Calculated properties

[r2SCANh] Ag₃CuBa₂O₄ [C2/m, no. 12], +2.4% (001) biaxial strain: calculated band gap Eg = 2.63 eV
[r2SCAN+rVV10] GeFBr [C2/m]: calculated band gap Eg = 2.96 eV
[TM] Cu₃Ti [Fm-3m, no. 225]: calculated band gap Eg = 0.00 eV
[DFT-PBEsol] ZrTi2Si3 [I4/mmm]: calculated band gap Eg = 0.00 eV
[hybrid DFT (HSE06)] Hf4NiP [P4/mcc]: calculated band gap Eg = 0.00 eV
[DFT-PBEsol] Al₄In₂AsPSb₄ [Cm, no. 8]: calculated band gap Eg = 0.00 eV
[rVV10] Cu₃Pd₅ [P4/mmm, no. 123], +0.75% [100]/[001] shear strain: calculated band gap Eg = 0.00 eV
[HSEsol] MgPtGa [P-6m2]: calculated band gap Eg = 0.00 eV
[hybrid DFT (HSE06)] Cd₂Pb₄Se₃Te₃ [Cm, no. 8], at p = 3 GPa: calculated band gap Eg = 0.68 eV
[DFT (LDA)] CdPt₃Sr₂Sb₄ [P-4m2, no. 115]: calculated band gap Eg = 0.00 eV
[DFT (r2SCAN)] AgPd₅ [C2/m, no. 12], +2% (001) biaxial strain: calculated band gap Eg = 0.00 eV
[r2SCAN+D3(BJ)-ATM] C₁₁H₁₅AuCl₂N₂O₂ [P1, no. 1]: calculated band gap Eg = 1.76 eV
[vdW-DF-cx] TiMoTe₄ [P2/m, no. 10], in the HfTiTe₄ lattice: calculated band gap Eg = 0.00 eV
[hybrid DFT (HSE06)] In₃As₂Sb [Immm, no. 71], +2% (001) biaxial strain: calculated band gap Eg = 0.00 eV
[DD-PBE0] LuYC₃N₆ [Cm, no. 8]: calculated band gap Eg = 4.05 eV
[SCAN+rVV10] TiBaP₂ [Cmcm, no. 63], in the BaTiAs₂ lattice: calculated band gap Eg = 0.00 eV
[MS1] ordered LaP₀.₈Sb₀.₂ [C2/m, no. 12]: calculated band gap Eg = 0.00 eV
[optB88-vdW] C₉H₈BrNO [P-1, no. 2], at p = 2 GPa: calculated band gap Eg = 2.71 eV
[hybrid DFT (HSE06)] CrLi₂NaO₄ [I-42m, no. 121]: calculated band gap Eg = 2.15 eV
[SCAN0] Zn₃Cd₂MgS₆ [P3m1, no. 156], +2% (11-20) biaxial strain, out-of-plane dimension fixed: calculated band gap Eg = 3.29 eV
[HSE12s] Sn [R-3m]: calculated band gap Eg = 0.00 eV; vs observed: Sn (α, Fd-3m): band gap 0.0 eV (0 K)
[SCAN0] Na₂CN₂ [C2/m, no. 12]: calculated band gap Eg = 5.14 eV
[mBEEF] Sn₂MgO₃ [C2/m, no. 12], -3% (001) biaxial strain, out-of-plane dimension fixed: calculated band gap Eg = 1.74 eV
[ωB97X] GaCuMg₂Se₄ [Fmm2, no. 42]: calculated band gap Eg = 6.79 eV